Simulation summary

We ran r²SCAN on hafnium triselenide (space group P21/m) and found that its band edge's slope at 300 K (conduction edge at a fixed lattice) is -0.15 meV/K, its band edge's zero point shift (conduction edge at a fixed lattice) is -49 meV and its band edge's shift at 300 K (conduction edge at a fixed lattice) is -70 meV. We ran r²SCAN on pyrite-type SiN2 and found that its band edge's slope at 300 K (conduction edge at a fixed lattice) is -0.26 meV/K, its band edge's zero point shift (conduction edge at a fixed lattice) is -484 meV and its band edge's shift at 300 K (conduction edge at a fixed lattice) is -508 meV. When high-temperature barium germanate is calculated with r²SCAN, the band edge's slope at 300 K (conduction edge at a fixed lattice) is -0.52 meV/K, the band edge's zero point shift (conduction edge at a fixed lattice) is -198 meV and the band edge's shift at 300 K (conduction edge at a fixed lattice) is -296 meV. When hexagonal dysprosia is calculated with r²SCAN, the band edge's slope at 300 K (conduction edge at a fixed lattice) is -0.28 meV/K, the band edge's zero point shift (conduction edge at a fixed lattice) is -207 meV and the band edge's shift at 300 K (conduction edge at a fixed lattice) is -246 meV. When Ag3AuSe2 (space group I4132) is calculated with r²SCAN, the band edge's slope at 300 K (valence edge at a fixed lattice) is 0.09 meV/K, the band edge's zero point shift (valence edge at a fixed lattice) is 18 meV and the band edge's shift at 300 K (valence edge at a fixed lattice) is 37 meV. When Mg2SnGeP4 (space group I-4) is calculated with r²SCAN, the band edge's slope at 300 K (conduction edge at a fixed lattice) is -0.29 meV/K, the band edge's zero point shift (conduction edge at a fixed lattice) is -60 meV and the band edge's shift at 300 K (conduction edge at a fixed lattice) is -115 meV. We ran r²SCAN on HgP2 (space group R3m) and found that its band edge's slope at 300 K (conduction edge at a fixed lattice) is -0.13 meV/K, its band edge's zero point shift (conduction edge at a fixed lattice) is -44 meV and its band edge's shift at 300 K (conduction edge at a fixed lattice) is -63 meV. We ran r²SCAN on orthorhombic lanthanum rhodate and found that its band edge's slope at 300 K (conduction edge at a fixed lattice) is -0.21 meV/K, its band edge's zero point shift (conduction edge at a fixed lattice) is -83 meV and its band edge's shift at 300 K (conduction edge at a fixed lattice) is -124 meV. When Cu2ZnSiSeS3 (space group Cm) is calculated with r²SCAN, the band edge's slope at 300 K (valence edge at a fixed lattice) is 0.04 meV/K, the band edge's zero point shift (valence edge at a fixed lattice) is 28 meV and the band edge's shift at 300 K (valence edge at a fixed lattice) is 33 meV. When MgZnO2 (space group Pna21) is calculated with r²SCAN, the band edge's slope at 300 K (conduction edge at a fixed lattice) is -0.21 meV/K, the band edge's zero point shift (conduction edge at a fixed lattice) is -124 meV and the band edge's shift at 300 K (conduction edge at a fixed lattice) is -158 meV. When NaBa3NbO6 (space group R-3c) is calculated with r²SCAN, the band edge's slope at 300 K (conduction edge at a fixed lattice) is -0.21 meV/K, the band edge's zero point shift (conduction edge at a fixed lattice) is -202 meV and the band edge's shift at 300 K (conduction edge at a fixed lattice) is -230 meV. We ran r²SCAN on BaSe2 (space group C2/c) and found that its band edge's slope at 300 K (valence edge at a fixed lattice) is 0.46 meV/K, its band edge's zero point shift (valence edge at a fixed lattice) is 60 meV and its band edge's shift at 300 K (valence edge at a fixed lattice) is 166 meV. We ran r²SCAN on half-Heusler titanium cobalt antimonide and found that its band edge's slope at 300 K (conduction edge at a fixed lattice) is -0.14 meV/K, its band edge's zero point shift (conduction edge at a fixed lattice) is -37 meV and its band edge's shift at 300 K (conduction edge at a fixed lattice) is -62 meV. We ran r²SCAN on BaSbF5 (space group Pbcm) and found that its band edge's slope at 300 K (conduction edge at a fixed lattice) is -0.75 meV/K, its band edge's zero point shift (conduction edge at a fixed lattice) is -252 meV and its band edge's shift at 300 K (conduction edge at a fixed lattice) is -389 meV. When CuGaTeSe (space group Cc) is calculated with r²SCAN, the band edge's slope at 300 K (valence edge at a fixed lattice) is -0.03 meV/K, the band edge's zero point shift (valence edge at a fixed lattice) is 5 meV and the band edge's shift at 300 K (valence edge at a fixed lattice) is -4 meV. We ran r²SCAN on rock-salt scandium mononitride (space group Fm-3m) and found that its band edge's slope at 300 K (valence edge at a fixed lattice) is -0.09 meV/K, its band edge's zero point shift (valence edge at a fixed lattice) is 28 meV and its band edge's shift at 300 K (valence edge at a fixed lattice) is 10 meV. We ran r²SCAN on α-triphosphorus pentanitride (space group C2/c) and found that its band edge's slope at 300 K (valence edge at a fixed lattice) is 0.16 meV/K, its band edge's zero point shift (valence edge at a fixed lattice) is 222 meV and its band edge's shift at 300 K (valence edge at a fixed lattice) is 243 meV. When magnesium peroxide (space group Pa-3) is calculated with r²SCAN (remark: The zero-point shift is larger than 1.5 eV, far beyond any that we have tested, so it's doubtful), the band edge's slope at 300 K (conduction edge at a fixed lattice) is -0.80 meV/K, the band edge's zero point shift (conduction edge at a fixed lattice) is -1488 meV and the band edge's shift at 300 K (conduction edge at a fixed lattice) is -1571 meV. When Y6MoO12 (space group R-3) is calculated with r²SCAN, the band edge's slope at 300 K (valence edge at a fixed lattice) is 0.60 meV/K, the band edge's zero point shift (valence edge at a fixed lattice) is 346 meV and the band edge's shift at 300 K (valence edge at a fixed lattice) is 455 meV. When CsErCdTe3 (space group Cmcm) is calculated with r²SCAN, the band edge's slope at 300 K (valence edge at a fixed lattice) is 0.16 meV/K, the band edge's zero point shift (valence edge at a fixed lattice) is 35 meV and the band edge's shift at 300 K (valence edge at a fixed lattice) is 73 meV. When wurtzite cadmium telluride is calculated with r²SCAN, the band edge's slope at 300 K (conduction edge at a fixed lattice) is -0.16 meV/K, the band edge's zero point shift (conduction edge at a fixed lattice) is -13 meV and the band edge's shift at 300 K (conduction edge at a fixed lattice) is -54 meV. We ran r²SCAN on Al4B6O15 (space group R3) and found that its band edge's slope at 300 K (valence edge at a fixed lattice) is 0.31 meV/K, its band edge's zero point shift (valence edge at a fixed lattice) is 590 meV and its band edge's shift at 300 K (valence edge at a fixed lattice) is 637 meV. We ran r²SCAN on SrMg2(PO4)2 (space group P-3) and found that its band edge's slope at 300 K (valence edge at a fixed lattice) is 1.33 meV/K, its band edge's zero point shift (valence edge at a fixed lattice) is 621 meV and its band edge's shift at 300 K (valence edge at a fixed lattice) is 892 meV. When CuAu-ordered GaAlAs2 (space group P-4m2) is calculated with r²SCAN, the band edge's slope at 300 K (valence edge at a fixed lattice) is 0.17 meV/K, the band edge's zero point shift (valence edge at a fixed lattice) is 29 meV and the band edge's shift at 300 K (valence edge at a fixed lattice) is 63 meV.